When Zr3O3N2 in P-1, triclinic (temperature: 1200) is calculated with PET-MAD corrected by r²SCAN, by classical dynamics, the mean αL (300–1200 K) from MD with a DFT-corrected interatomic potential is 2.2 10⁻⁶/K.